First-principles data

When a single Au adatom on θ-TaN(0001), with a full layer of NH in the places of the next N is calculated with rev-vdW-DF2 (remark: an idealized termination), the d$_{min}$(adatom–H) at the saddle point of the lowest-energy hopping path is 2.20 angstrom, the height above the topmost atom of the clean surface at the saddle point of the lowest-barrier hop is 1.80 angstrom, the Bader partial charge at the lowest-barrier hop's transition state is -0.48 e and the unsigned Hirshfeld spin moment of the adatom in the transition state for the easiest hop is 0.00 Bohr magnetons.

We ran r2SCAN+rVV10 on a single Zn adatom on Si(111), with one CH3 on each top Si atom and found that its shortest distance to an H atom at the most stable adsorption site is 3.18 angstrom, its adatom height at the lowest-energy site, relative to the outermost atom of the clean surface is 2.80 angstrom, its net atomic charge from Bader analysis at the most stable site is 0.02 e and its magnitude of the adatom's Hirshfeld magnetic moment (spin only) at the lowest-energy site is 0.00 Bohr magnetons.

We ran r2SCAN+rVV10 on one Ir adatom on H-terminated Ru(0001) with H in every fcc hollow (remark: the adatom is metastable, as it's lower once it enters or rearranges the surface) and found that its shortest distance to an H atom at the most stable adsorption site is 1.67 angstrom, its adatom height at the lowest-energy site, relative to the outermost atom of the clean surface is 1.12 angstrom, its net atomic charge from Bader analysis at the most stable site is -0.09 e and its magnitude of the adatom's Hirshfeld magnetic moment (spin only) at the lowest-energy site is 0.00 Bohr magnetons.